DFT results

rVV10 gives 1T-vanadium(IV) selenide (+1% uniaxial strain along [0001]) (remark: without LO-TO splitting) a highest phonon wavenumber at q = 0 (without LO–TO splitting) of 310 cm^-1. r2SCAN meta-GGA predicts that Li2TlAsO4 (I-42m) has an average electron effective mass of 0.78 m₀. DFT (PBEsol) gives Ga4AlP4As (Imm2) (+1.6% biaxial strain in the (010) plane) a lowest optical-branch frequency at the BZ center (negative for an imaginary mode) of 67.15 cm^-1. MACE-MPA-0 (machine-learned potential) predicts that NbIr₇ (Fm3̄m) has a formation energy from the elements of -0.26 eV/atom. r2SCAN meta-GGA gives Nb₄ZnC₂P (P6̄m2) a mean atomic volume of 14.1 Å^3/atom. SCAN predicts that Pt₂AuCu₃ (P4/mmm) (remark: doubtful: the average over energy may be far from the value at the Fermi level itself, and can even change the other way) has a density of electronic states g(E) within roughly 0.2 eV on either side of the Fermi level of 0.383 states/eV per atom. DFT (PBEsol) predicts that Ge₂SiC (Pmm2) has a density of electronic states g(E) within roughly 0.2 eV on either side of the Fermi level of 0.221 states/eV per atom, an average Fermi velocity of 9.263 10⁵ m/s, a Drude ħω_p (rms average over x, y and z) of 5.851 eV and a (ρλ)_avg over directions of 14.47 10⁻¹⁶ Ω m². r2SCAN meta-GGA predicts that InNbO4 (I41md) has a lowest optical-branch frequency at the BZ center (negative for an imaginary mode) of 26.38 cm^-1.